compound & symmetry & case & functional & result \\
\hline
CCl3F3Si & C2/m, monoclinic & at 6 GPa & PET-MAD-S 1.6+D3(BJ) (machine-learned potential) & lowest q = 0 optical phonon frequency ν_opt (minus sign if imaginary) -32.70 1/cm \\
CaLu2O4 & Fd-3m, cubic & - & GGA-PBEsol & lowest q = 0 optical phonon frequency ν_opt (minus sign if imaginary) 70.80 1/cm; average electronic part of the relative permittivity 3.910; static refractive index n(0) averaged over directions 1.977; refractive index difference ne − no 0.000 \\
Sr2CdPBi & P2_1/m, monoclinic & - & GGA-PBEsol & lowest q = 0 optical phonon frequency ν_opt (minus sign if imaginary) 28.35 1/cm \\
InYGa & P-62m, hexagonal & - & PET-MAD-S 1.6 (machine-learned potential) & lowest q = 0 optical phonon frequency ν_opt (minus sign if imaginary) 65.87 1/cm \\
Ba2NiAg3Si2 & P3m1, trigonal & - & GGA-PBEsol & lowest q = 0 optical phonon frequency ν_opt (minus sign if imaginary) 39.50 1/cm \\
C14H16Cu2N8S4 & P-1 & at 1.5 GPa & rVV10 & lowest q = 0 optical phonon frequency ν_opt (minus sign if imaginary) 65.83 1/cm \\
Cu5AgNi2 & I4/mmm, tetragonal & - & EAM (force field) & lowest q = 0 optical phonon frequency ν_opt (minus sign if imaginary) 83.48 1/cm \\
Bi4O3Te3 & R3m, rhombohedral & - & MACE-MPA-0+D3(BJ) (machine-learned potential) & lowest q = 0 optical phonon frequency ν_opt (minus sign if imaginary) -118.2 1/cm \\
NbLi7 & Fm-3m & - & HSE & lowest q = 0 optical phonon frequency ν_opt (minus sign if imaginary) -46.78 1/cm \\
Hf2NbGa2 & P4/mbm, tetragonal & - & HSE & lowest q = 0 optical phonon frequency ν_opt (minus sign if imaginary) 77.60 1/cm \\
La3LuPt4Sn2 & Amm2 & - & PET-OMat-S (machine-learned potential) & lowest q = 0 optical phonon frequency ν_opt (minus sign if imaginary) 39.89 1/cm \\
TaPdCuIn & F-43m & - & PET-OMat-S (machine-learned potential) & lowest q = 0 optical phonon frequency ν_opt (minus sign if imaginary) 116.6 1/cm \\
PbHg3Te4 & Amm2, orthorhombic & - & PET-OMat-S (machine-learned potential) & lowest q = 0 optical phonon frequency ν_opt (minus sign if imaginary) 15.02 1/cm \\
BiGaSO6 & P312, trigonal & - & GGA-PBEsol & lowest q = 0 optical phonon frequency ν_opt (minus sign if imaginary) 91.36 1/cm; average electronic part of the relative permittivity 5.200; static refractive index n(0) averaged over directions 2.280; refractive index difference ne − no 0.060 \\
Zr2MoAu & P4/mmm & - & MACE-MPA-0 (machine-learned potential) & lowest q = 0 optical phonon frequency ν_opt (minus sign if imaginary) 89.31 1/cm \\
MnRh2In & P4/mmm, tetragonal & - & SevenNet-0 (machine-learned potential) & lowest q = 0 optical phonon frequency ν_opt (minus sign if imaginary) 112.8 1/cm \\
Cu2HgSnSTe3 & Cm, monoclinic & - & PET-OMAD-S (machine-learned potential) & lowest q = 0 optical phonon frequency ν_opt (minus sign if imaginary) 28.96 1/cm \\
Co2PdNi6 & C2/m, monoclinic & - & EAM (force field) & lowest q = 0 optical phonon frequency ν_opt (minus sign if imaginary) 103.5 1/cm \\
Pd5Ni4 & Immm & - & SevenNet-0 (machine-learned potential) & lowest q = 0 optical phonon frequency ν_opt (minus sign if imaginary) 39.50 1/cm \\
ScZrNi4Al2 & P-6m2, hexagonal & - & HSE & lowest q = 0 optical phonon frequency ν_opt (minus sign if imaginary) 112.3 1/cm \\
C4F6 & R-3m, rhombohedral & +2% biaxial strain in the (0001) plane & rVV10 & lowest q = 0 optical phonon frequency ν_opt (minus sign if imaginary) -41.54 1/cm \\
lead tellurite & P2_1/c, monoclinic & - & MACE-MPA-0 (machine-learned potential) & lowest q = 0 optical phonon frequency ν_opt (minus sign if imaginary) 36.70 1/cm \\
Ag3Zn & Pm-3m, cubic & - & PET-OMAD-S (machine-learned potential) & lowest q = 0 optical phonon frequency ν_opt (minus sign if imaginary) 106.8 1/cm \\
Cd2Hg2SSe2Te & Amm2 & - & Stillinger-Weber (force field) & lowest q = 0 optical phonon frequency ν_opt (minus sign if imaginary) 49.90 1/cm \\